First-principles data

| Formula | System | Method | Remark | Slab energy in excess of the bulk crystal and free H₂O at 0 K, divided by the total area of both surfaces [J m⁻²] | Formation energy relative to monoclinic P21/c bulk and gas-phase H₂O at 0 K [meV per cation] |
|---|---|---|---|---|---|
| free-standing (001) slab of tetragonal (P42/nmc) ZrO₂ with 6 cation layers | indexed on a 3.6 × 3.6 × 5.2 Å cell, with 3 H2O taken up on each face per 26 Å² cell | r2SCAN on r2SCAN+rVV10 geometries | not checked against measurements; the film left that phase as it relaxed, and what it became depends on the search | -0.562 | -71.4 |